Formula & Case & Functional & Remark & ¹⁷O C_Q [MHz] & Quadrupolar asymmetry parameter η_Q \\
\hline
amorphous InGaZnO₄ (a-InGaZnO₄) & O atom (bonded to 2 In and 2 Ga; 3.84 Å from the defect) at interstitial H (charge -1; as a hydroxyl; nearest metals Zn at 2.6 Å, Zn at 2.7 Å, In at 2.7 Å, In at 2.9 Å and Zn at 3.4 Å) & r2SCAN & such values missed their lab check; a learned potential made the glass; it may ionize in a larger cell; metals trap two of the electrons, and in HSE06 such forms are almost never as stable as charge +1 & 2.75 & 0.63 \\